| Crystal | Symmetry | Functional | Remark | Energy of formation [eV per atom] |
|---|---|---|---|---|
| BaAlInSe2Te2 | Ama2 | PBEsol | - | -0.96 |
| CoFBr | P21/m | HSE06 | doubtful: it includes the strain energy of another functional's geometry | -1.76 |
| CdCoNiPb | F-43m | r²SCAN | - | 0.31 |
| InGaPSb | Pmn2_1 | r²SCAN | - | -0.26 |
| MgScHf | P3m1 | optPBE-vdW | - | 0.03 |
| Rb4SeTe | P4/mmm | PBEsol+D3(BJ) | doubtful: it includes the strain energy of another functional's geometry | -1.02 |
| Sr2PtO4 | Cmmm | HSE06 | - | -1.93 |
| MnFe2Co | R-3m | BEEF-vdW | - | 0.16 |
| RbYSTe | R3m | RPA@r2SCAN | - | -1.92 |
| Ba2Ru2RhAuB4 | C222 | r²SCAN | - | -0.34 |
| Ga4GeSb2Te | I-42m | r²SCAN | - | -0.23 |
| Hf5TiIn2 | C222 | r2SCAN+D3(BJ)-ATM | - | -0.18 |